Simulation summary

1. gaseous Zn(OSiH3)⁻, singlet, anion of: (siloxo)zinc: ωB97X-D3(BJ) Hirshfeld partial charge on zinc -0.30 e, Hirshfeld charge on the siloxo ligand -0.70 e
2. gaseous ZnMe⁻, singlet, anion of: methylzinc: ωB97X-D3(BJ) Hirshfeld partial charge on zinc -0.47 e, charge on the methyl ligand from Hirshfeld population analysis -0.53 e